[r²SCAN] GaZn2AgO4 [I-42m], Co atom occupying an Ag lattice site (CoAg), substituted fraction x = 1/4 (remark: doubtful: the moment doesn't fit the electron count, so bands are partly filled on this k-mesh): total magnetization of the cell = 2.949 Bohr magnetons, largest local spin magnetic moment μ_spin = 2.546 Bohr magnetons
[r²SCAN] ZnHg3Cd2S6 [P3m1], As atom occupying a S lattice site (AsS) (site 5 of 6), substituted fraction x = 1/24 (remark: doubtful: the moment doesn't fit the electron count, so bands are partly filled on this k-mesh): total magnetization of the cell = 0.778 Bohr magnetons, largest local spin magnetic moment μ_spin = 0.245 Bohr magnetons
[rev-vdW-DF2] InSr5Ge2 [Fmmm], neutral Sr vacancy (VSr) (14-fold site), vs. pure elements, 32 atoms/cell (remark: doubtful: it includes the strain energy of another functional's geometry): energy of formation = 1.54 eV
[MACE-MPA-0 (machine-learned potential)] ZnSnBaSb2 [Cmc21]: V/N = 31.8 Å^3/atom
[r²SCAN] Ga5MnZr [P4/mmm], neutral Ga vacancy (VGa) (12-fold site), 28-atom supercell: mean outward NN displacement Δr around the defect = -0.061 Å, largest displacement of a host atom = 0.122 Å
[HSE] Al2MgGeO6 (110) [C2/c], t_film = 12.5 Å: electron affinity = 3.93 eV
[GGA-PBEsol] CuKTe, (11-20)-cut slab, slab thickness of about 11 Å, indexed in the ordered cell, K atoms nearest the surface replaced with Rb: ionization energy = 3.65 eV
[SOGGA] InGaPSb [P-4m2], As substituting for Sb (next to 4 Ga), 1 in 8: substitutional energy = -0.42 eV
[MACE-MPA-0 (machine-learned potential)] Cd2ZnS2Te [Imm2]: V/N = 27.3 Å^3/atom
[HSE12] Cd2Ba [Imma]: computed bandgap = 0.00 eV
[PET-OMat-S (machine-learned potential)] Al2Cu2Se3Te [C2], Bi atom occupying a Se lattice site (BiSe) (site 2 of 2), substituted fraction x = 1/12: substitutional energy = 2.32 eV
[rVV10] Hf5Se7Te3 [P3m1], Nb atom occupying a Hf lattice site (NbHf) (site 5 of 5), substituted fraction x = 1/15: substitutional energy = 1.61 eV